With r2SCAN+rVV10, we obtain for Y6Sb5S (C2/m) an optical reflectivity R at 450 nm of 37 %, an optical reflectivity R at 550 nm of 38 %, an optical reflectivity R at 633 nm of 38 % and an optical reflectivity R at 650 nm of 38 %.
With r2SCAN, we obtain for LiAg2PaS4 (P2/m) a distance between the nearest lithium and sulfur atoms of 2.54 Å, a distance between the nearest protactinium and sulfur atoms of 2.57 Å and a distance between the nearest silver and sulfur atoms of 2.60 Å.